Relaxed structures from a DFT study of these cases:
- interstitial F in TiB2 (P6/mmm)
- a neutral B vacancy in TiB2 (P6/mmm)
- F trapped at a vacancy of B in TiB2 (P6/mmm)
- a neutral Ti vacancy in TiB2 (P6/mmm)
- F trapped at a vacancy of Ti in TiB2 (P6/mmm)
- F migration by the interstitial mechanism in TiB2 (P6/mmm)

They can include metastable forms, forms that only their symmetry keeps from distorting, and reference structures, such as a clean host or a free molecule. Many lattices were held, and may come from another functional. Learned potentials proposed many of the starting structures, and made any amorphous part.

A supercell (128 B, 1 F and 64 Ti atoms), relaxed in r2SCAN:
193
Lattice="12.1089 0 0 -6.0545 10.4866 0 0 0 12.9074" pbc="T T T"
Ti -1.5 2.613 0.005
Ti 4.526 2.613 0.004
Ti 7.567 2.622 0
Ti 6.055 5.243 0
Ti 9.08 5.243 0
Ti -4.541 7.881 0.004
F 1.513 0.873 0.341
B 4.556 0.874 1.635
B 7.567 0.874 1.62
B 10.579 0.875 1.635
B 6.062 1.748 1.621
B 9.072 1.748 1.621
B -0.009 3.509 1.635
B 3.035 3.509 1.635
B 6.055 3.496 1.615
B 9.079 3.496 1.615
B -1.519 4.377 1.621
B 1.512 4.385 1.62
B 4.544 4.377 1.621
B 7.567 4.37 1.616
B -1.515 6.117 1.62
B 1.513 6.123 1.622
B 4.541 6.117 1.62
B 7.567 6.115 1.615
B -3.024 6.984 1.621
B 0 6.992 1.62
B 3.025 6.992 1.62
B 6.049 6.984 1.621
B -3.02 8.725 1.635
B 0.005 8.736 1.621
B 3.021 8.736 1.622
B 6.047 8.725 1.635
B -1.501 9.605 1.62
B 1.513 9.611 1.62
B 4.527 9.605 1.62
B -0.069 1.787 1.767
B 3.095 1.787 1.767
B -4.541 9.534 1.767
B 1.514 0.873 1.895
Ti 1.513 2.644 3.249
Ti 4.559 2.632 3.249
Ti 7.567 2.623 3.231
Ti 10.575 2.633 3.248
Ti 6.054 5.243 3.232
Ti 9.08 5.243 3.231
Ti -0.005 5.253 3.236
Ti 3.03 5.253 3.236
Ti 7.568 7.843 3.249
Ti -1.508 7.856 3.236
Ti 1.513 7.865 3.229
Ti 4.534 7.857 3.236
Ti 0.01 10.485 3.236
Ti 3.016 10.485 3.236
Ti 6.035 10.476 3.249
Ti -3.008 10.475 3.25
B 7.567 0.874 4.846
B 6.058 1.748 4.85
B 9.076 1.748 4.849
B 3.03 3.5 4.85
B 6.058 3.498 4.849
B 9.077 3.498 4.848
B -1.517 4.374 4.849
B 4.542 4.373 4.85
B 7.567 4.37 4.849
B -1.515 6.117 4.846
B 1.513 6.119 4.844
B 4.54 6.117 4.846
B 7.567 6.112 4.849
B -3.025 6.987 4.85
B 0 6.992 4.845
B 3.026 6.992 4.845
B 6.051 6.987 4.85
B 0.001 8.738 4.843
B 3.025 8.738 4.844
B 6.052 8.733 4.85
B 1.513 9.612 4.844
B 1.513 0.874 4.851
B 4.546 0.875 4.85
B 10.589 0.874 4.85
B -0.004 1.75 4.856
B 3.03 1.75 4.857
B -0.004 3.5 4.85
B 1.513 4.375 4.85
B -3.026 8.733 4.85
B -4.542 9.608 4.857
B -1.509 9.61 4.85
B 4.535 9.61 4.85
Ti 6.058 0 6.454
Ti 9.078 0 6.454
Ti 1.514 2.627 6.452
Ti 4.543 2.623 6.454
Ti 7.567 2.622 6.457
Ti 10.592 2.623 6.454
Ti -0.002 5.246 6.454
Ti 3.028 5.246 6.454
Ti 6.054 5.243 6.458
Ti 9.08 5.243 6.457
Ti -1.512 7.862 6.454
Ti 1.513 7.865 6.453
Ti 4.538 7.862 6.454
Ti 7.567 7.862 6.454
Ti -3.023 10.484 6.452
Ti 6.049 10.483 6.452
B 1.513 0.874 8.045
B 4.545 0.875 8.056
B 7.567 0.875 8.061
B 10.59 0.875 8.057
B -0.003 1.749 8.056
B 3.029 1.749 8.055
B 6.056 1.749 8.064
B 9.078 1.749 8.064
B -0.004 3.499 8.057
B 3.03 3.499 8.057
B 6.056 3.497 8.066
B 9.079 3.497 8.066
B -1.517 4.371 8.064
B 1.513 4.373 8.057
B 4.543 4.371 8.064
B 7.567 4.369 8.068
B -1.515 6.117 8.061
B 1.513 6.118 8.061
B 4.541 6.116 8.061
B 7.567 6.114 8.066
B -3.028 6.988 8.064
B 0 6.992 8.062
B 3.025 6.992 8.062
B 6.053 6.988 8.064
B -3.026 8.734 8.056
B 0 8.738 8.061
B 3.026 8.738 8.061
B 6.052 8.734 8.057
B -4.542 9.61 8.055
B -1.512 9.611 8.058
B 1.513 9.612 8.062
B 4.537 9.611 8.058
Ti 1.513 2.633 9.643
Ti -3.018 10.481 9.645
Ti 6.044 10.481 9.643
Ti 6.062 0 9.67
Ti 9.073 0 9.669
Ti 4.545 2.624 9.669
Ti 7.567 2.622 9.679
Ti 10.59 2.624 9.67
Ti -0.005 5.25 9.669
Ti 3.03 5.249 9.67
Ti 6.054 5.243 9.679
Ti 9.08 5.243 9.679
Ti -1.511 7.858 9.67
Ti 1.513 7.865 9.673
Ti 4.537 7.858 9.67
Ti 7.567 7.859 9.669
B 1.513 0.874 11.065
B 4.551 0.873 11.272
B 7.568 0.874 11.286
B 10.583 0.872 11.271
B 0 1.747 11.258
B 3.025 1.747 11.258
B 6.056 1.748 11.289
B 9.078 1.748 11.289
B -0.005 3.506 11.271
B 3.031 3.506 11.271
B 6.053 3.495 11.293
B 9.081 3.495 11.293
B -1.516 4.371 11.289
B 1.513 4.389 11.26
B 4.541 4.372 11.288
B 7.567 4.369 11.294
B -1.515 6.117 11.286
B 1.513 6.128 11.277
B 4.541 6.117 11.286
B 7.567 6.118 11.293
B -3.027 6.989 11.289
B 0 6.991 11.283
B 3.026 6.991 11.283
B 6.052 6.989 11.288
B -3.021 8.729 11.272
B 0.009 8.733 11.278
B 3.017 8.733 11.277
B 6.047 8.729 11.271
B -4.542 9.614 11.258
B -1.497 9.603 11.26
B 1.513 9.612 11.283
B 4.522 9.603 11.26
Ti 6.067 -0.001 12.905
Ti 9.069 -0.001 12.905
Ti 1.512 2.8 12.861
Ti -0.006 5.254 12.905
Ti 3.032 5.254 12.904
Ti -1.507 7.854 12.905
Ti 1.513 7.865 12.904
Ti 4.533 7.855 12.904
Ti -2.874 10.398 12.862
Ti 5.898 10.398 12.861

A supercell (127 B, 1 F and 64 Ti atoms), relaxed in r2SCAN:
192
Lattice="12.1089 0 0 -6.0545 10.4866 0 0 0 12.9074" pbc="T T T"
Ti 1.513 2.627 0.012
Ti 1.513 7.865 -0.001
Ti -3.024 10.484 0.013
Ti 6.049 10.483 0.012
B -0.139 1.827 1.476
B 3.165 1.829 1.472
B -4.543 9.452 1.472
B 4.548 0.876 1.602
B 7.567 0.876 1.611
B 10.586 0.876 1.601
B 6.07 1.748 1.607
B 9.065 1.748 1.607
B -0.007 3.502 1.601
B 3.033 3.503 1.601
B 6.057 3.498 1.611
B 9.078 3.497 1.612
B -1.522 4.383 1.607
B 1.513 4.38 1.609
B 4.549 4.383 1.607
B 7.567 4.369 1.612
B -1.516 6.116 1.611
B 1.513 6.12 1.61
B 4.541 6.116 1.611
B 7.567 6.113 1.611
B -3.02 6.977 1.607
B 0 6.991 1.609
B 3.026 6.991 1.609
B 6.046 6.976 1.607
B -3.026 8.731 1.602
B 0.002 8.737 1.611
B 3.024 8.737 1.61
B 6.051 8.73 1.601
B -1.505 9.607 1.608
B 1.513 9.612 1.609
B 4.531 9.607 1.609
F 1.517 0.872 2.615
Ti 6.056 -0.001 3.226
Ti 9.079 0 3.225
Ti -1.509 2.618 3.21
Ti 4.535 2.618 3.211
Ti 7.567 2.62 3.224
Ti 1.512 2.718 3.242
Ti -3.027 5.244 3.224
Ti -0.002 5.245 3.225
Ti 3.028 5.245 3.226
Ti 6.053 5.244 3.225
Ti -4.541 7.872 3.211
Ti -1.513 7.863 3.226
Ti 1.513 7.865 3.227
Ti 4.54 7.863 3.226
Ti -2.942 10.437 3.245
Ti 5.97 10.439 3.242
B 4.545 0.87 4.846
B 7.568 0.874 4.843
B 10.59 0.87 4.846
B 0.004 1.745 4.849
B 3.022 1.745 4.85
B 6.055 1.747 4.84
B 9.08 1.747 4.84
B 0 3.501 4.846
B 3.026 3.5 4.846
B 6.052 3.494 4.837
B 9.083 3.494 4.837
B -1.514 4.37 4.84
B 4.54 4.37 4.841
B 7.567 4.369 4.836
B -1.514 6.117 4.843
B 1.513 6.123 4.848
B 4.541 6.117 4.843
B 7.568 6.119 4.837
B -3.026 6.99 4.84
B 0 6.991 4.845
B 3.026 6.991 4.846
B 6.053 6.991 4.841
B -3.022 8.736 4.846
B 0.005 8.736 4.847
B 3.022 8.736 4.848
B 6.049 8.737 4.846
B -4.541 9.618 4.85
B 1.514 9.612 4.845
B 1.513 4.381 4.865
B -1.503 9.606 4.866
B 4.53 9.606 4.865
B 1.513 0.874 4.986
Ti 6.057 0 6.46
Ti 9.078 0.001 6.46
Ti 1.513 2.627 6.477
Ti 4.541 2.622 6.457
Ti 7.568 2.621 6.452
Ti 10.593 2.622 6.457
Ti -3.027 5.243 6.452
Ti -0.003 5.245 6.46
Ti 3.028 5.245 6.46
Ti 6.054 5.243 6.452
Ti -1.513 7.862 6.46
Ti 1.513 7.865 6.459
Ti 4.54 7.863 6.46
Ti 7.567 7.863 6.457
Ti -3.022 10.483 6.477
Ti 6.049 10.484 6.477
B 1.513 0.874 8.086
B 4.543 0.874 8.075
B 7.567 0.873 8.071
B 10.593 0.874 8.075
B -0.002 1.748 8.075
B 3.027 1.748 8.075
B 6.055 1.748 8.067
B 9.08 1.748 8.068
B -0.002 3.497 8.075
B 3.028 3.497 8.075
B 6.054 3.496 8.066
B 9.081 3.496 8.066
B -1.515 4.37 8.068
B 1.513 4.37 8.075
B 4.541 4.37 8.068
B 7.567 4.369 8.063
B -1.514 6.117 8.071
B 1.513 6.117 8.071
B 4.54 6.117 8.07
B 7.567 6.117 8.066
B -3.028 6.99 8.067
B 0 6.991 8.071
B 3.026 6.991 8.07
B 6.053 6.99 8.068
B -3.027 8.737 8.075
B -0.001 8.739 8.071
B 3.026 8.738 8.071
B 6.053 8.737 8.075
B -4.541 9.612 8.075
B -1.514 9.612 8.075
B 1.513 9.612 8.071
B 4.54 9.612 8.075
Ti 0 0 9.69
Ti 3.026 0 9.69
Ti 1.513 2.621 9.69
Ti 4.544 2.624 9.676
Ti 7.567 2.623 9.676
Ti 10.591 2.623 9.677
Ti 0 5.245 9.681
Ti 3.025 5.244 9.682
Ti 6.054 5.243 9.676
Ti 9.08 5.243 9.676
Ti -1.513 7.865 9.682
Ti 1.514 7.864 9.686
Ti 4.539 7.865 9.682
Ti 7.567 7.861 9.676
Ti 0 10.486 9.682
Ti 3.026 10.485 9.682
B 1.513 0.874 11.33
B 4.541 0.876 11.297
B 7.567 0.873 11.29
B 10.594 0.876 11.297
B -0.004 1.749 11.294
B 3.03 1.749 11.293
B 6.058 1.746 11.283
B 9.077 1.746 11.283
B -0.003 3.495 11.297
B 3.029 3.495 11.297
B 6.056 3.497 11.29
B 9.079 3.497 11.29
B -1.514 4.374 11.283
B 1.513 4.368 11.298
B 4.54 4.374 11.282
B 7.567 4.369 11.285
B -1.514 6.117 11.29
B 1.513 6.118 11.293
B 4.54 6.117 11.289
B 7.567 6.115 11.29
B -3.024 6.988 11.283
B 0 6.991 11.292
B 3.026 6.991 11.292
B 6.05 6.989 11.282
B -3.03 8.737 11.297
B 0 8.738 11.293
B 3.026 8.738 11.293
B 6.056 8.737 11.297
B -4.541 9.609 11.293
B -1.515 9.613 11.298
B 1.513 9.612 11.292
B 4.541 9.613 11.298
Ti 6.056 0.002 12.905
Ti 9.078 0.001 12.905
Ti 4.577 2.642 12.889
Ti 7.568 2.622 12.903
Ti 10.559 2.642 12.889
Ti -3.028 5.243 12.903
Ti -0.003 5.245 12.905
Ti 3.029 5.245 12.904
Ti 6.054 5.243 12.902
Ti 7.568 7.823 12.889
Ti -1.515 7.862 12.905
Ti 4.541 7.862 12.904

A supercell (128 B, 1 F and 63 Ti atoms), relaxed in r2SCAN:
192
Lattice="12.1089 0 0 -6.0545 10.4866 0 0 0 12.9074" pbc="T T T"
Ti 6.048 0.001 0.002
Ti 9.085 0.029 0.028
Ti 4.533 2.618 0
Ti 7.572 2.62 0.003
Ti -3.027 5.244 -0.001
Ti -0.001 5.238 0
Ti 3.024 5.238 0.002
Ti 6.054 5.248 0.003
Ti -1.52 7.868 -0.001
Ti 1.528 7.874 0.002
Ti 4.567 7.854 0.029
B 1.488 0.86 1.603
B 4.528 0.872 1.611
B 7.567 0.877 1.622
B -0.016 1.725 1.6
B 3.007 1.736 1.614
B 6.046 1.748 1.616
B 9.082 1.752 1.638
B -0.006 3.482 1.618
B 3.018 3.487 1.612
B 6.051 3.494 1.614
B 9.081 3.495 1.617
B -1.514 4.367 1.614
B 1.507 4.362 1.612
B 4.536 4.363 1.617
B 7.566 4.369 1.617
B -1.514 6.117 1.613
B 1.514 6.117 1.615
B 4.542 6.116 1.623
B 7.566 6.117 1.617
B -3.03 6.993 1.614
B 0.001 6.992 1.612
B 3.032 6.991 1.622
B 6.058 6.99 1.639
B -3.043 8.741 1.617
B -0.001 8.74 1.614
B 3.039 8.746 1.645
B -4.569 9.611 1.601
B -1.524 9.612 1.612
B 1.516 9.617 1.622
B 10.582 0.882 1.691
B 6.054 8.724 1.692
B 4.521 9.602 1.835
Ti 0 0.001 3.247
Ti 6.045 0 3.228
Ti -1.516 2.626 3.237
Ti 1.51 2.62 3.225
Ti 4.537 2.62 3.23
Ti 7.558 2.627 3.234
Ti -3.028 5.244 3.226
Ti -0.001 5.247 3.229
Ti 3.022 5.236 3.229
Ti 6.054 5.233 3.235
Ti -4.538 7.863 3.237
Ti -1.51 7.864 3.228
Ti 1.508 7.863 3.236
Ti -3.032 10.485 3.225
Ti 9.063 0.004 3.264
Ti 4.534 7.847 3.264
B 1.513 0.874 4.842
B 4.538 0.874 4.84
B 7.563 0.876 4.849
B 3.025 1.747 4.839
B 6.051 1.747 4.843
B -0.001 1.75 4.843
B 0 3.498 4.842
B 3.026 3.494 4.84
B 6.052 3.495 4.84
B 9.079 3.499 4.842
B -1.514 4.373 4.841
B 1.512 4.369 4.841
B 4.538 4.368 4.843
B 7.568 4.37 4.844
B -1.513 6.118 4.841
B 1.512 6.115 4.844
B 4.54 6.112 4.849
B 7.569 6.114 4.842
B -3.025 6.991 4.841
B -0.001 6.991 4.839
B -3.026 8.739 4.841
B -0.003 8.74 4.843
B -4.54 9.612 4.843
B -1.515 9.613 4.841
B 10.592 0.876 4.851
B 9.078 1.752 4.85
B 3.023 6.987 4.852
B 6.056 6.986 4.85
B 3.023 8.737 4.854
B 6.054 8.736 4.851
B 1.507 9.612 4.851
B 4.538 9.612 4.861
Ti -1.513 2.627 6.45
Ti -3.025 5.245 6.449
Ti -4.536 7.864 6.45
Ti 0.003 0.002 6.456
Ti 3.031 0.002 6.452
Ti 6.052 0.002 6.455
Ti 9.078 0.003 6.459
Ti 1.516 2.624 6.452
Ti 4.54 2.623 6.455
Ti 7.564 2.624 6.454
Ti 0.004 5.248 6.452
Ti 3.027 5.241 6.455
Ti 6.054 5.238 6.454
Ti -1.509 7.868 6.452
Ti 1.514 7.865 6.457
Ti 4.542 7.863 6.459
B 1.519 0.878 8.06
B 4.542 0.876 8.067
B 7.567 0.879 8.066
B 10.596 0.88 8.054
B 3.03 1.75 8.064
B 6.054 1.748 8.066
B 0.003 1.756 8.058
B 9.081 1.755 8.061
B 0.005 3.504 8.056
B 3.029 3.497 8.067
B 6.054 3.496 8.067
B 9.079 3.503 8.054
B -1.511 4.377 8.059
B 1.516 4.374 8.066
B 4.541 4.37 8.066
B 7.569 4.37 8.06
B -1.509 6.121 8.061
B 1.519 6.12 8.067
B 4.544 6.115 8.066
B 7.572 6.112 8.054
B -3.02 6.99 8.058
B 0.004 6.994 8.068
B 3.03 6.992 8.07
B 6.06 6.988 8.06
B -3.018 8.74 8.057
B 0.005 8.743 8.067
B 3.029 8.741 8.063
B 6.06 8.737 8.054
B -4.533 9.612 8.058
B -1.509 9.614 8.066
B 1.516 9.616 8.069
B 4.544 9.616 8.068
Ti -1.519 2.655 9.647
Ti -4.514 7.845 9.647
Ti 0.013 0.009 9.65
Ti 3.027 0.001 9.677
Ti 6.054 0.003 9.685
Ti 9.08 0.015 9.679
Ti 1.514 2.623 9.677
Ti 4.543 2.623 9.679
Ti 7.562 2.63 9.674
Ti -3.023 5.247 9.675
Ti 3.029 5.243 9.684
Ti 6.058 5.235 9.673
Ti 0.006 5.255 9.676
Ti -1.501 7.866 9.676
Ti 1.523 7.872 9.685
Ti 4.552 7.857 9.679
B 10.584 0.978 11.12
B 6.138 8.678 11.12
B 4.607 9.651 11.19
B 1.494 0.864 11.301
B 4.533 0.873 11.294
B 7.571 0.878 11.301
B -0.008 1.743 11.287
B 3.013 1.74 11.285
B 6.051 1.749 11.295
B 9.081 1.765 11.273
B 0 3.494 11.282
B 3.022 3.49 11.294
B 6.054 3.496 11.295
B 9.081 3.505 11.287
B -1.511 4.373 11.289
B 1.512 4.367 11.294
B 4.54 4.367 11.293
B 7.568 4.37 11.292
B -1.508 6.121 11.292
B 1.52 6.121 11.296
B 4.545 6.119 11.3
B 7.575 6.113 11.287
B -3.023 6.993 11.289
B 0.006 6.995 11.298
B 3.038 6.995 11.296
B 6.068 6.982 11.273
B -3.029 8.741 11.282
B 0.006 8.743 11.296
B 3.049 8.752 11.282
B -4.55 9.609 11.286
B -1.517 9.613 11.295
B 1.522 9.62 11.297
F 5.062 9.913 12.654
Ti 1.492 2.599 12.902
Ti 10.594 2.614 12.903
Ti 7.56 7.87 12.902
Ti -3.06 10.48 12.902
